crystal & symmetry & theory & bulk modulus [GPa] \\
\hline
Pd5InSb & P4/mmm & PET-OMAD-S (machine-learned potential) & 150 \\